Simulation summary

LAK gives Heusler MnCo2Si (Fm-3m) an electronic density of states near the Fermi level (within about 0.2 eV) of 0.263 states/eV per atom, an average Fermi velocity of 6.145 10⁵ m/s, a spin polarization around the Fermi energy of 91.59 % and a largest on-site spin moment of 3.203 Bohr magnetons. Experimentally, it has an ordered moment of 3.6 μB (L21, for Mn).

r²SCAN gives a two-dimensional (2D) nanosheet of MoReS4 an electronic density of states near the Fermi level (within about 0.2 eV) of 0.483 states/eV per atom.